Simulation summary

Si, defect pair of Pt at a substitutional site and Sn at a substitutional site, q = -1, S = 1/2, approximately C1 symmetry
functional: r2SCAN on HSE06 geometries
remark: sensitive to the k-mesh
net spin on all the Pt atoms: 0.21 electrons
net spin on all the Si atoms: 0.78 electrons
net spin on all the Sn atoms: 0.01 electrons